r2SCAN+rVV10 predicts that the SnS-type SnSe monolayer (at -2% strain along the zigzag axis with the other axis held, uniform polarization reversal at fixed lattice, s is the path length over all atoms) (remark: not checked against measurements) has a polar displacement of the metals along the armchair axis at s = 0.1 Å of 0.29 Å, a polar displacement of the metals along the armchair axis at s = 0.19 Å of 0.23 Å, a polar displacement of the metals along the armchair axis at s = 0.29 Å of 0.15 Å, a polar displacement of the metals along the armchair axis at s = 0.39 Å of 0.06 Å and a polar displacement of the metals along the armchair axis at s = 0.53 Å of 0.00 Å.